DFT results

- dimerized silicon (100)-(2×1) whose dimers each carry one hydrogen atom and one NH2 group, the latter always on the same side of the row, reaction N-H* + ZrCp(NMe2)3 → N-Zr(C5H5)(NMe2)2* + HNMe2 (first ligand exchange), 1.18 nm² cell: r2SCAN+rVV10 length of the new Zr-N bond in the product 2.12 Å